Simulation summary

Within one-shot HSE06 on r2SCAN+rVV10 orbitals and geometries, a freestanding rutile-type TiO₂ (P42/mnm) nanosheet with (110) faces and a thickness of 6 cation layers (p(2×1), clean surfaces, 1 Ca on Ti sites plus 1 O vacancy per 38 Å², dopants one cation layer below the surface) (remark: not checked against measurements; includes a move of the O vacancy to the surface; the k-mesh can miss a band edge) is found to have an E_vac − E_VBM at the surface closest to the dopants of 8.02 eV and an E_vac − E_VBM at the far surface of 8.32 eV.